DFT results

DFT (r2SCAN) run on amorphous indium gallium zinc oxide with an atomic ratio of In:Ga:Zn = 2:1:1, O atom (bonded to 2 In and 2 Zn; 2.86 Å from the defect) at an O vacancy holding one H (charge -1; as H on metal; the missing O was bonded to 1 In, 1 Ga and 2 Zn; nearest metals In at 1.8 Å, Zn at 2.0 Å, Zn at 2.3 Å, Ga at 2.7 Å and Ga at 3.5 Å) (remark: such values missed their lab check; a learned potential made the glass; it may ionize in a larger cell; metals trap two of the electrons, and in HSE06 such forms are almost never as stable as charge +1) finished: ¹⁷O C_Q = 2.33 MHz, asymmetry ηQ of the quadrupole coupling tensor = 0.67